{"formula": "TeO2 in the amorphous state", "case": "reaction Te-O + HF → Te-F + H-O of one molecule with one Te-O bond, before gas exposure, at one 2.22 Å bond chosen for a low TS, where the attacked Te is 4-fold coordinated by O and the leaving O is 2-fold coordinated by Te with a bond angle of 132°", "xc": "r2SCAN+rVV10", "remark": "a learned potential made the glass", "Bader charge of the attacked Te [e]": 2.29, "Bader charge of the leaving O [e]": -1.19}